Relaxed structures from a DFT study of these cases:
- an S vacancy with added Cl near the interface of amorphous Al2O3 on monolayer MoS2
- an S vacancy near the interface of amorphous Al2O3 on monolayer MoS2

They can include metastable forms and reference structures, such as a clean host or a free molecule. Learned potentials proposed many of the starting structures, and made any amorphous part.

A periodic cell (Al60ClH8Mo16O94S31, charge -1), relaxed in r2SCAN+rVV10:
210
Lattice="12.6898 0 0 0 10.9897 0 0 0 19.6064" pbc="T T T"
S 5.05 4.477 1.416
S 6.68 7.271 1.404
S 6.622 1.737 1.469
S 3.47 1.765 1.495
S 9.812 1.765 1.485
S 8.228 4.505 1.454
S 11.41 4.522 1.485
S 1.863 4.558 1.55
S 0.333 7.255 1.518
S 3.446 7.255 1.501
S 9.82 7.278 1.46
S 5.012 9.976 1.511
S 8.221 10.01 1.469
S 11.384 10.015 1.504
S 0.271 1.802 1.567
S 1.94 9.98 1.572
Mo 5.101 6.341 2.882
Mo 8.214 0.846 3.03
Mo 3.478 3.609 3.04
Mo 6.631 3.588 3.003
Mo 9.809 3.611 3.029
Mo 8.224 6.35 2.997
Mo 11.38 6.355 3.032
Mo 6.647 9.066 3.017
Mo 9.801 9.1 3.042
Mo 5.042 0.843 3.052
Mo 1.883 0.885 3.063
Mo 11.382 0.85 3.067
Mo 0.274 3.636 3.1
Mo 1.906 6.383 3.129
Mo 3.486 9.001 3.13
Mo 0.27 9.094 3.063
S 5.058 4.58 4.543
S 0.28 1.782 4.633
S 3.483 1.781 4.6
S 6.632 1.775 4.589
S 9.786 1.783 4.59
S 1.9 4.516 4.637
S 8.205 4.521 4.563
S 11.358 4.556 4.603
S 6.594 7.236 4.557
S 0.238 7.272 4.615
S 9.781 7.266 4.583
S 1.86 10.025 4.578
S 5.087 9.992 4.621
S 8.206 10.002 4.59
S 11.375 10.012 4.619
Cl 3.171 7.402 5.078
H 2.034 10.627 6.575
H 8.387 6.956 6.758
H 9.081 1.807 7.001
H 3.234 2.312 7.296
O 11.433 3.49 7.325
O 2.269 2.619 7.366
O 2.326 10.886 7.468
O 11.69 6.566 7.7
O 8.557 6.875 7.71
O 10.586 9.133 7.672
O 12.387 0.622 7.835
O 9.488 1.593 7.848
O 4.752 2.02 7.788
O 0.796 8.879 7.873
O 6.686 4.537 8.025
Al 11.269 2.001 8.143
O 3.897 4.773 8.111
Al 12.044 4.874 8.111
O 1.113 5.327 8.068
Al 1.376 1.292 8.232
Al 10.267 7.534 8.185
Al 12.039 9.854 8.221
Al 0.814 7.127 8.302
Al 5.29 3.586 8.401
O 2.769 7.555 8.357
O 4.591 9.871 8.443
Al 2.244 4.045 8.471
Al 2.56 9.358 8.472
Al 7.168 6.058 8.604
O 5.66 7.118 8.592
Al 5.2 0.591 8.689
Al 4.005 6.396 8.775
O 6.872 1.048 9.125
O 0.536 2.746 9.229
Al 8.593 1.381 9.391
Al 5.574 8.71 9.378
O 2.399 1.09 9.674
O 10.89 1.914 9.909
O 11.614 4.811 9.851
O 10.146 7.206 9.897
O 0.282 7.295 10.012
O 12.061 9.887 10.012
O 9.403 0.017 10.172
O 5.302 3.373 10.203
O 2.675 3.752 10.16
O 2.205 9.64 10.247
O 7.644 6.176 10.313
O 6.94 9.324 10.254
O 4.905 0.528 10.507
O 3.761 6.141 10.537
O 8.066 2.55 10.635
Al 1.667 2.378 10.655
Al 11.837 3.244 10.655
Al 11.573 6.382 10.747
Al 11.246 0.272 10.808
Al 6.248 1.905 10.862
O 4.7 8.551 10.901
Al 0.621 8.835 10.91
Al 3.174 0.129 10.956
Al 4.045 4.431 11.118
Al 8.281 10.08 11.101
Al 8.982 7.13 11.317
O 0.168 0.925 11.391
Al 3.472 7.539 11.643
O 0.544 3.238 11.842
Al 6.885 5.59 11.785
Al 5.678 9.931 11.758
O 9.222 8.816 11.857
O 7.105 0.159 12.006
O 10.612 3.507 12.022
O 2.655 1.657 12.146
Al 8.892 3.106 12.058
O 10.283 6.205 12.099
O 1.812 7.916 12.143
O 5.366 4.948 12.303
O 12.616 5.692 12.256
O 12.105 8.416 12.331
O 3.958 10.336 12.431
O 10.676 10.825 12.505
O 5.916 2.265 12.632
O 2.923 4.368 12.647
O 7.76 4.298 12.679
O 7.787 6.78 12.739
Al 0.789 1.536 12.913
Al 10.605 9.111 13.044
Al 1.052 4.423 13.1
Al 10.997 4.916 13.089
Al 0.51 7.159 13.141
O 8.868 1.794 13.206
O 6.26 9.006 13.197
O 4.064 7.119 13.324
Al 7.132 1.232 13.628
Al 3.254 2.694 13.629
Al 10.365 1.045 13.719
Al 6.131 3.802 13.702
O 1.457 0.023 13.781
Al 3.194 10.808 13.882
Al 3.442 5.582 14.023
O 12.046 1.545 14.089
O 1.524 2.845 14.145
Al 8.166 5.713 14.102
O 1.609 5.868 14.15
Al 4.967 8.38 14.181
O 12.232 4.335 14.314
O 9.691 4.778 14.311
O 4.381 3.873 14.505
O 9.51 8.639 14.476
O 3.789 1.278 14.667
O 12.145 7.139 14.676
O 6.928 2.602 14.829
O 6.613 5.239 14.803
Al 7.546 9.128 14.77
O 7.001 10.89 14.815
O 3.722 9.487 14.944
O 11.749 9.744 14.914
Al 0.317 10.924 15.104
O 9.82 0.427 15.225
Al 12.643 2.815 15.394
O 6.084 8.233 15.515
Al 0.108 5.629 15.675
O 8.52 6.554 15.717
O 3.704 5.875 15.809
Al 10.181 7.118 15.768
Al 9.962 4.332 16.041
Al 12.594 8.361 16.006
Al 10.087 9.792 16.036
O 1.215 9.594 16.15
O 10.856 2.805 16.24
O 0.558 1.272 16.261
Al 4.448 4.33 16.286
Al 4.134 1.418 16.42
O 11.059 5.658 16.405
O 8.302 9.61 16.441
O 0.727 4.102 16.489
Al 2.935 9.516 16.523
Al 7.072 2.737 16.598
Al 7.145 5.492 16.591
O 1.018 6.98 16.636
Al 7.121 0.004 16.664
Al 9.905 1.383 16.7
O 3.395 2.986 16.825
O 8.388 4.116 16.782
O 10.949 8.336 16.777
O 5.79 1.301 16.888
O 5.955 4.074 17.047
Al 2.699 6.611 17.118
O 3.055 0.189 17.211
O 8.213 1.426 17.156
Al 5.629 8.065 17.208
O 3.697 8.132 17.329
O 10.63 10.969 17.482
Al 2.019 3.803 17.634
Al 1.411 0.786 17.701
O 6.374 6.628 17.673
O 6.004 9.772 17.711
H 11.393 10.811 18.073
O 2.736 5.257 18.175
H 5.546 10.18 18.458
O 1.559 2.356 18.575
O 0.379 10.751 18.609
H 0.664 10.172 19.32
H 1.013 2.366 19.391

A periodic cell (Al60ClH8Mo16O94S31, net moment 1 μB), relaxed in r2SCAN+rVV10:
210
Lattice="12.6898 0 0 0 10.9897 0 0 0 19.6064" pbc="T T T"
S 9.963 1.639 1.529
S 3.626 1.66 1.518
S 6.803 1.654 1.517
S 5.212 4.406 1.545
S 8.377 4.39 1.531
S 11.555 4.388 1.527
S 0.465 7.114 1.529
S 9.953 7.136 1.531
S 2.028 9.894 1.497
S 5.243 9.906 1.486
S 8.379 9.873 1.527
S 11.522 9.872 1.54
S 0.413 1.66 1.588
S 2.019 4.403 1.566
S 3.632 7.122 1.583
S 6.777 7.112 1.554
Mo 3.646 9.022 2.993
Mo 2.033 0.734 3.067
Mo 5.219 0.734 3.066
Mo 8.375 0.72 3.08
Mo 11.538 0.713 3.098
Mo 0.436 3.484 3.124
Mo 3.622 3.477 3.098
Mo 6.798 3.467 3.095
Mo 9.967 3.478 3.086
Mo 2.025 6.206 3.123
Mo 5.217 6.194 3.137
Mo 8.38 6.211 3.098
Mo 11.55 6.221 3.079
Mo 0.436 8.954 3.071
Mo 6.796 8.964 3.088
Mo 9.957 8.967 3.098
S 3.626 1.626 4.623
S 6.793 1.629 4.644
S 9.958 1.642 4.638
S 11.535 4.414 4.639
S 0.43 7.141 4.646
S 9.97 7.136 4.645
S 2.049 9.857 4.574
S 5.197 9.884 4.622
S 11.556 9.871 4.65
S 0.445 1.628 4.655
S 5.22 4.349 4.668
S 2.026 4.375 4.669
S 8.386 4.378 4.657
S 6.809 7.14 4.661
S 8.374 9.885 4.653
Cl 3.62 6.986 4.879
H 1.98 10.648 6.559
H 8.324 6.995 6.768
H 9.057 2.06 7.085
H 3.216 2.34 7.3
O 2.243 2.646 7.341
O 11.365 3.535 7.328
O 2.284 10.916 7.44
O 10.542 9.166 7.643
O 11.645 6.604 7.682
O 8.513 6.908 7.714
O 12.345 0.658 7.82
O 4.712 2.052 7.765
O 0.751 8.913 7.843
O 9.456 1.671 7.87
O 6.638 4.571 8.001
O 1.067 5.358 8.043
O 3.846 4.8 8.1
Al 11.996 4.915 8.11
Al 1.342 1.322 8.209
Al 11.258 2.052 8.178
Al 10.224 7.573 8.182
Al 11.994 9.89 8.205
Al 0.769 7.162 8.285
O 2.729 7.586 8.294
Al 5.243 3.619 8.395
O 4.546 9.902 8.426
Al 2.187 4.066 8.463
Al 2.523 9.39 8.455
Al 7.119 6.087 8.606
O 5.612 7.147 8.578
Al 5.152 0.624 8.684
Al 3.953 6.427 8.761
O 6.822 1.09 9.114
O 0.493 2.779 9.187
Al 8.536 1.42 9.391
Al 5.53 8.741 9.368
O 2.358 1.118 9.651
O 11.568 4.863 9.846
O 10.882 1.951 9.941
O 10.103 7.252 9.891
O 0.245 7.333 9.993
O 12.018 9.918 9.992
O 9.364 0.061 10.157
O 5.248 3.403 10.191
O 2.615 3.774 10.152
O 6.896 9.361 10.237
O 2.167 9.664 10.224
O 7.6 6.209 10.309
O 4.856 0.558 10.497
O 3.695 6.178 10.519
Al 1.603 2.392 10.64
O 8.015 2.592 10.631
Al 11.769 3.314 10.676
Al 11.531 6.438 10.748
Al 11.224 0.305 10.806
Al 3.124 0.16 10.946
Al 6.197 1.939 10.858
O 4.658 8.579 10.892
Al 0.582 8.873 10.896
Al 3.986 4.465 11.105
Al 8.236 10.123 11.084
Al 8.933 7.173 11.313
O 0.173 0.924 11.381
Al 3.425 7.573 11.636
Al 5.632 9.965 11.748
O 0.485 3.26 11.829
Al 6.835 5.633 11.782
O 9.171 8.859 11.848
O 7.057 0.198 11.99
O 10.551 3.566 12.025
O 2.612 1.689 12.135
Al 8.836 3.147 12.058
O 10.239 6.259 12.098
O 1.765 7.957 12.135
O 12.571 5.727 12.243
O 5.315 4.985 12.284
O 12.055 8.443 12.307
O 3.909 10.364 12.421
O 10.644 10.859 12.494
O 5.868 2.301 12.624
O 2.87 4.405 12.636
O 7.706 4.339 12.681
O 7.737 6.821 12.736
Al 0.756 1.558 12.909
Al 10.558 9.142 13.027
Al 1.002 4.454 13.087
Al 10.944 4.971 13.091
Al 0.465 7.195 13.129
O 8.822 1.828 13.198
O 6.212 9.044 13.189
O 4.014 7.15 13.319
Al 7.085 1.269 13.619
Al 3.209 2.727 13.612
Al 10.322 1.078 13.706
Al 6.086 3.841 13.688
O 1.419 0.055 13.793
Al 3.155 10.843 13.876
Al 3.385 5.616 14.017
O 12.004 1.576 14.079
O 1.479 2.88 14.131
Al 8.11 5.759 14.104
O 1.557 5.903 14.142
Al 4.919 8.412 14.171
O 12.183 4.373 14.302
O 9.64 4.833 14.311
O 4.338 3.909 14.482
O 9.47 8.674 14.467
O 3.747 1.317 14.66
O 12.097 7.178 14.662
O 6.881 2.642 14.822
O 6.557 5.279 14.806
Al 7.498 9.163 14.758
O 6.955 10.927 14.803
O 3.669 9.515 14.938
O 11.715 9.778 14.907
Al 0.266 10.973 15.103
O 9.78 0.459 15.214
Al 12.598 2.858 15.38
O 6.037 8.261 15.503
Al 0.065 5.67 15.66
O 8.467 6.602 15.718
O 3.647 5.893 15.817
Al 10.134 7.156 15.759
Al 9.92 4.373 16.034
Al 12.546 8.403 15.991
Al 10.041 9.826 16.026
O 10.812 2.845 16.226
Al 4.433 4.359 16.249
O 1.155 9.654 16.201
O 0.512 1.322 16.257
Al 4.093 1.462 16.412
O 11.018 5.7 16.398
O 8.256 9.647 16.431
O 0.686 4.143 16.474
Al 2.89 9.552 16.516
Al 7.079 0.046 16.646
Al 7.035 2.78 16.589
Al 7.105 5.539 16.595
O 0.974 7.029 16.618
Al 9.863 1.422 16.683
O 3.366 3.039 16.818
O 8.348 4.16 16.781
O 10.904 8.375 16.771
O 5.748 1.343 16.885
O 8.173 1.466 17.145
O 5.92 4.115 17.053
Al 2.646 6.644 17.118
O 3.021 0.227 17.208
Al 5.583 8.102 17.195
O 3.649 8.167 17.331
O 10.585 0.022 17.478
Al 1.979 3.85 17.615
Al 1.371 0.815 17.682
O 6.336 6.675 17.685
O 5.958 9.814 17.69
H 11.359 10.876 18.058
O 2.628 5.317 18.212
H 5.455 10.25 18.387
O 1.538 2.39 18.559
O 0.336 10.858 18.679
H 0.579 10.036 19.106
H 1.014 2.393 19.382

A periodic cell (Al60ClH8Mo16O94S31, net moment 1 μB), relaxed in r2SCAN+rVV10:
210
Lattice="12.6898 0 0 0 10.9897 0 0 0 19.6064" pbc="T T T"
S 0.36 7.177 1.446
S 3.574 1.676 1.528
S 6.73 1.679 1.523
S 9.9 1.666 1.516
S 1.964 4.379 1.506
S 5.152 4.44 1.543
S 8.31 4.419 1.514
S 11.493 4.408 1.495
S 6.713 7.153 1.541
S 9.879 7.176 1.496
S 2.022 9.901 1.544
S 5.136 9.908 1.542
S 8.304 9.91 1.519
S 11.463 9.912 1.52
S 0.367 1.668 1.581
S 3.574 7.159 1.576
Mo 1.912 6.225 2.977
Mo 11.483 6.26 3.03
Mo 0.377 8.99 3.048
Mo 11.477 0.743 3.086
Mo 1.985 0.76 3.084
Mo 5.154 0.762 3.09
Mo 8.315 0.754 3.075
Mo 0.381 3.509 3.092
Mo 3.567 3.508 3.091
Mo 6.737 3.507 3.091
Mo 9.906 3.51 3.064
Mo 5.167 6.242 3.13
Mo 8.325 6.248 3.075
Mo 3.589 9 3.123
Mo 6.734 8.997 3.094
Mo 9.896 8.997 3.076
S 0.381 1.673 4.646
S 3.566 1.673 4.637
S 6.744 1.675 4.645
S 9.901 1.681 4.625
S 8.336 4.418 4.64
S 1.97 4.458 4.621
S 11.483 4.456 4.601
S 0.392 7.155 4.59
S 9.923 7.164 4.618
S 1.947 9.899 4.597
S 8.325 9.917 4.646
S 11.494 9.898 4.63
S 5.154 4.397 4.661
S 6.773 7.166 4.654
S 5.17 9.941 4.66
Cl 3.692 7.232 4.878
H 1.968 10.639 6.583
H 8.353 6.977 6.769
H 9.069 2.003 7.069
H 3.227 2.337 7.305
O 11.394 3.526 7.324
O 2.256 2.644 7.352
O 2.3 10.913 7.452
O 11.663 6.598 7.689
O 8.533 6.901 7.718
O 10.56 9.162 7.651
O 12.364 0.653 7.826
O 4.73 2.048 7.774
O 9.473 1.658 7.871
O 0.769 8.909 7.853
O 6.655 4.568 8.006
O 3.866 4.799 8.104
Al 12.015 4.909 8.111
O 1.085 5.355 8.054
Al 1.357 1.32 8.223
Al 11.271 2.045 8.174
Al 10.243 7.568 8.188
Al 12.011 9.885 8.214
Al 0.785 7.157 8.292
O 2.748 7.583 8.306
Al 5.262 3.615 8.401
O 4.564 9.899 8.436
Al 2.209 4.066 8.469
Al 2.541 9.387 8.467
Al 7.138 6.083 8.611
O 5.632 7.144 8.588
Al 5.172 0.621 8.693
Al 3.973 6.424 8.769
O 6.842 1.085 9.122
O 0.509 2.773 9.203
Al 8.559 1.414 9.398
Al 5.548 8.737 9.377
O 2.377 1.115 9.662
O 11.586 4.853 9.849
O 10.892 1.944 9.938
O 10.121 7.245 9.897
O 0.262 7.327 10.001
O 12.035 9.913 10.001
O 9.381 0.054 10.167
O 5.27 3.401 10.197
O 2.638 3.772 10.158
O 6.914 9.356 10.248
O 2.184 9.661 10.236
O 7.618 6.202 10.315
O 4.876 0.557 10.506
O 3.717 6.173 10.527
Al 1.627 2.393 10.65
O 8.035 2.584 10.639
Al 11.793 3.301 10.675
Al 11.237 0.3 10.812
Al 11.549 6.426 10.751
Al 6.217 1.936 10.865
O 4.676 8.575 10.9
Al 0.598 8.867 10.905
Al 3.145 0.156 10.955
Al 4.008 4.461 11.113
Al 8.254 10.116 11.093
Al 8.952 7.163 11.318
O 0.18 0.922 11.392
Al 3.443 7.567 11.644
O 0.507 3.255 11.837
Al 6.855 5.624 11.788
Al 5.652 9.959 11.758
O 9.188 8.85 11.854
O 7.076 0.19 12.002
O 10.574 3.554 12.03
O 2.63 1.682 12.144
Al 8.858 3.139 12.066
O 10.258 6.248 12.101
O 1.784 7.95 12.143
O 5.335 4.979 12.293
O 12.59 5.72 12.25
O 12.073 8.438 12.316
O 3.93 10.36 12.43
O 10.659 10.851 12.503
O 5.887 2.295 12.632
O 2.891 4.397 12.643
O 7.727 4.332 12.687
O 7.758 6.814 12.742
Al 0.774 1.552 12.915
Al 10.574 9.134 13.031
Al 1.022 4.447 13.095
Al 10.966 4.96 13.095
Al 0.483 7.188 13.135
O 8.842 1.823 13.209
O 6.23 9.036 13.2
O 4.033 7.143 13.326
Al 7.103 1.263 13.627
Al 3.229 2.72 13.622
Al 10.34 1.071 13.715
Al 6.106 3.834 13.697
O 1.437 0.046 13.802
Al 3.173 10.835 13.885
Al 3.406 5.609 14.024
O 12.024 1.566 14.09
O 1.498 2.872 14.14
Al 8.131 5.751 14.109
O 1.577 5.895 14.15
Al 4.937 8.403 14.181
O 12.203 4.366 14.31
O 9.661 4.825 14.316
O 4.356 3.902 14.493
O 9.491 8.67 14.476
O 3.767 1.308 14.668
O 12.118 7.172 14.67
O 6.898 2.635 14.83
O 6.579 5.272 14.813
Al 7.516 9.157 14.768
O 6.976 10.921 14.813
O 3.68 9.503 14.944
O 11.739 9.77 14.918
Al 0.28 10.974 15.11
O 9.803 0.453 15.225
Al 12.619 2.852 15.391
O 6.055 8.257 15.515
Al 0.086 5.663 15.667
O 8.489 6.595 15.723
O 3.671 5.89 15.821
Al 10.155 7.15 15.768
Al 9.94 4.368 16.041
Al 12.566 8.397 15.995
Al 10.062 9.82 16.034
O 10.832 2.84 16.234
O 1.168 9.656 16.235
O 0.531 1.315 16.267
Al 4.447 4.353 16.262
Al 4.112 1.454 16.42
O 11.038 5.694 16.405
O 8.277 9.641 16.442
O 0.706 4.137 16.483
Al 2.909 9.542 16.526
Al 7.053 2.773 16.597
Al 7.124 5.532 16.601
O 0.997 7.026 16.624
Al 7.099 0.039 16.657
Al 9.881 1.42 16.691
O 3.383 3.029 16.827
O 8.368 4.153 16.787
O 10.926 8.37 16.78
O 5.767 1.335 16.895
O 5.938 4.109 17.059
Al 2.669 6.635 17.123
O 3.045 0.216 17.215
O 8.192 1.46 17.154
Al 5.605 8.096 17.208
O 3.67 8.159 17.34
O 10.608 0.022 17.489
Al 1.996 3.834 17.628
Al 1.387 0.788 17.689
O 6.359 6.668 17.693
O 5.981 9.808 17.707
H 11.37 10.888 18.083
O 2.657 5.303 18.211
H 5.454 10.253 18.38
O 1.546 2.367 18.56
O 0.389 10.839 18.737
H 0.533 9.91 18.923
H 1.037 2.374 19.393

A periodic cell (Al60ClH8Mo16O94S31, net moment 1 μB), relaxed in r2SCAN+rVV10:
210
Lattice="12.6898 0 0 0 10.9897 0 0 0 19.6064" pbc="T T T"
S 6.718 1.647 1.492
S 3.551 1.668 1.511
S 9.894 1.659 1.501
S 5.136 4.377 1.463
S 8.31 4.405 1.482
S 11.493 4.412 1.498
S 0.4 7.148 1.499
S 6.751 7.168 1.465
S 9.899 7.17 1.483
S 2.003 9.897 1.533
S 5.117 9.896 1.524
S 8.302 9.902 1.499
S 11.462 9.905 1.514
S 0.355 1.687 1.58
S 1.948 4.43 1.55
S 3.558 7.152 1.561
Mo 6.722 3.483 3.042
Mo 9.896 3.503 3.048
Mo 5.2 6.202 2.979
Mo 8.317 6.244 3.034
Mo 11.477 6.252 3.044
Mo 5.136 0.749 3.069
Mo 8.304 0.742 3.054
Mo 11.467 0.741 3.077
Mo 1.968 0.761 3.073
Mo 0.365 3.52 3.109
Mo 3.549 3.5 3.073
Mo 1.947 6.249 3.101
Mo 0.368 8.986 3.054
Mo 3.556 8.993 3.107
Mo 6.723 8.987 3.063
Mo 9.889 8.991 3.063
S 0.365 1.667 4.642
S 3.558 1.668 4.622
S 6.727 1.669 4.617
S 9.882 1.675 4.61
S 1.966 4.416 4.648
S 5.149 4.421 4.602
S 8.305 4.412 4.598
S 11.453 4.448 4.612
S 6.72 7.141 4.6
S 0.342 7.167 4.622
S 9.888 7.158 4.604
S 1.935 9.913 4.593
S 5.155 9.918 4.635
S 8.305 9.906 4.623
S 11.476 9.898 4.625
Cl 3.427 7.227 4.858
H 1.962 10.634 6.589
H 8.349 6.979 6.765
H 9.068 1.997 7.066
H 3.228 2.336 7.306
O 11.4 3.524 7.325
O 2.256 2.643 7.353
O 2.301 10.911 7.455
O 11.664 6.597 7.687
O 8.531 6.902 7.713
O 10.563 9.16 7.65
O 12.366 0.652 7.828
O 4.729 2.046 7.776
O 9.473 1.657 7.87
O 0.771 8.908 7.854
O 6.657 4.566 8.011
O 3.866 4.798 8.107
Al 12.018 4.908 8.112
O 1.088 5.355 8.053
Al 1.359 1.319 8.226
Al 11.271 2.043 8.173
Al 10.242 7.566 8.185
Al 12.013 9.883 8.215
Al 0.789 7.157 8.295
O 2.749 7.582 8.314
Al 5.262 3.613 8.402
O 4.564 9.898 8.438
Al 2.209 4.064 8.473
Al 2.543 9.386 8.47
Al 7.139 6.082 8.609
O 5.632 7.144 8.588
Al 5.172 0.62 8.694
Al 3.974 6.422 8.773
O 6.843 1.084 9.123
O 0.514 2.774 9.206
Al 8.559 1.415 9.397
Al 5.548 8.736 9.379
O 2.38 1.115 9.665
O 11.589 4.852 9.849
O 10.895 1.944 9.937
O 10.122 7.244 9.894
O 0.262 7.327 10.002
O 12.036 9.914 10.002
O 9.382 0.055 10.167
O 5.27 3.399 10.199
O 2.64 3.773 10.161
O 6.915 9.356 10.248
O 2.185 9.662 10.238
O 7.619 6.203 10.314
O 4.878 0.554 10.508
O 3.72 6.172 10.531
O 8.037 2.585 10.639
Al 1.63 2.393 10.653
Al 11.797 3.3 10.675
Al 11.239 0.3 10.813
Al 11.55 6.426 10.75
Al 6.219 1.935 10.866
O 4.677 8.576 10.902
Al 0.6 8.867 10.906
Al 3.146 0.155 10.957
Al 4.01 4.46 11.115
Al 8.255 10.117 11.093
Al 8.953 7.164 11.316
O 0.182 0.923 11.393
Al 3.445 7.567 11.646
O 0.509 3.256 11.839
Al 6.857 5.625 11.787
Al 5.653 9.96 11.759
O 9.19 8.85 11.852
O 7.078 0.192 12.003
O 10.576 3.555 12.029
O 2.632 1.682 12.147
Al 8.86 3.14 12.065
O 10.259 6.25 12.1
O 1.785 7.95 12.143
O 5.337 4.979 12.295
O 12.591 5.721 12.251
O 12.075 8.44 12.317
O 3.931 10.36 12.433
O 10.66 10.852 12.504
O 5.889 2.296 12.633
O 2.892 4.399 12.646
O 7.729 4.332 12.687
O 7.759 6.815 12.741
Al 0.775 1.553 12.918
Al 10.574 9.135 13.029
Al 1.023 4.449 13.096
Al 10.967 4.961 13.095
Al 0.484 7.19 13.136
O 8.844 1.824 13.208
O 6.232 9.038 13.2
O 4.034 7.144 13.329
Al 7.106 1.264 13.628
Al 3.23 2.722 13.624
Al 10.342 1.072 13.716
Al 6.108 3.835 13.697
O 1.438 0.049 13.806
Al 3.175 10.838 13.887
Al 3.407 5.611 14.027
O 12.025 1.569 14.092
O 1.499 2.874 14.142
Al 8.133 5.753 14.109
O 1.578 5.897 14.152
Al 4.938 8.407 14.181
O 12.204 4.368 14.31
O 9.663 4.827 14.316
O 4.358 3.904 14.495
O 9.494 8.671 14.476
O 3.768 1.311 14.671
O 12.12 7.175 14.671
O 6.901 2.636 14.831
O 6.581 5.274 14.813
Al 7.518 9.159 14.769
O 6.977 10.923 14.814
O 3.682 9.507 14.948
O 11.741 9.774 14.923
Al 0.283 10.976 15.115
O 9.803 0.455 15.226
Al 12.62 2.856 15.391
O 6.056 8.26 15.515
Al 0.088 5.667 15.667
O 8.49 6.597 15.723
O 3.669 5.89 15.826
Al 10.156 7.153 15.768
Al 9.942 4.371 16.041
Al 12.568 8.4 15.997
Al 10.064 9.822 16.035
O 10.834 2.843 16.235
O 1.17 9.659 16.239
O 0.535 1.321 16.269
Al 4.451 4.354 16.262
Al 4.115 1.457 16.422
O 11.04 5.697 16.405
O 8.28 9.643 16.442
O 0.708 4.141 16.483
Al 2.911 9.547 16.529
Al 7.055 2.775 16.598
Al 7.126 5.533 16.6
O 0.998 7.029 16.625
Al 7.102 0.041 16.658
Al 9.883 1.422 16.692
O 3.385 3.032 16.83
O 8.37 4.155 16.787
O 10.927 8.371 16.782
O 5.77 1.337 16.896
O 5.94 4.111 17.06
Al 2.669 6.638 17.128
O 3.046 0.221 17.22
O 8.194 1.462 17.155
Al 5.606 8.099 17.208
O 3.672 8.162 17.343
O 10.61 0.025 17.489
Al 1.997 3.841 17.628
Al 1.391 0.8 17.692
O 6.357 6.669 17.691
O 5.983 9.81 17.707
H 11.375 10.894 18.082
O 2.653 5.308 18.219
H 5.461 10.253 18.385
O 1.547 2.379 18.566
O 0.386 10.854 18.736
H 0.538 9.929 18.935
H 1.022 2.385 19.389
